Formula & Symmetry & Case & Theory & Remark & Result \\
\hline
PbGe3Te4 & R3m & - & HSE06 & - & lowest photon energy hν with α ≥ 10 μm⁻¹ 1.416 eV; reflectance (589 nm) 52.74 %; n at 589 nm 5.061; extinction coefficient at 589 nm 2.470; n at 193 nm 1.030; extinction coefficient at 193 nm 2.135 \\
ordered Cd0.5Mg0.5Se & Pmmn, orthorhombic & - & r2SCAN+rVV10 & doubtful & lowest photon energy hν with α ≥ 10 μm⁻¹ 2.216 eV; extinction coefficient at 589 nm 0.417 \\
MgZnBiSbN4 & Pc, monoclinic & -1% biaxial strain parallel to (001) & r²SCAN & - & lowest photon energy hν with α ≥ 10 μm⁻¹ 1.937 eV; reflectance (589 nm) 34.82 %; n at 589 nm 3.616; extinction coefficient at 589 nm 0.940; n at 193 nm 2.156; extinction coefficient at 193 nm 1.358 \\
LaY5Sc2O12 & P1 & - & HSE06 & - & lowest photon energy hν with α ≥ 10 μm⁻¹ 6.436 eV; reflectance (589 nm) 10.16 %; n at 589 nm 1.936; extinction coefficient at 589 nm 0.000; n at 193 nm 2.647; extinction coefficient at 193 nm 0.137 \\
Ag2HfSeO6 & R3 & - & r2SCANh & - & lowest photon energy hν with α ≥ 10 μm⁻¹ 3.131 eV; reflectance (589 nm) 15.01 %; n at 589 nm 2.259; extinction coefficient at 589 nm 0.103; n at 193 nm 2.121; extinction coefficient at 193 nm 0.537 \\
ordered KTa0.25Nb0.75N2 & P-4, tetragonal & - & TASK & - & lowest photon energy hν with α ≥ 10 μm⁻¹ 3.260 eV; reflectance (589 nm) 17.64 %; n at 589 nm 2.448; extinction coefficient at 589 nm 0.000; n at 193 nm 2.013; extinction coefficient at 193 nm 0.799 \\
Li8Se3SO16 & P2, monoclinic & - & HSE06 & - & lowest photon energy hν with α ≥ 10 μm⁻¹ 7.061 eV; reflectance (589 nm) 5.200 %; n at 589 nm 1.591; extinction coefficient at 589 nm 0.000; n at 193 nm 1.849; extinction coefficient at 193 nm 0.040 \\
CuSbS2 & Pnma & at 3 GPa & PBEsol & - & lowest photon energy hν with α ≥ 10 μm⁻¹ 1.420 eV; reflectance (589 nm) 50.55 %; n at 589 nm 4.679; extinction coefficient at 589 nm 2.365; n at 193 nm 1.567; extinction coefficient at 193 nm 2.097 \\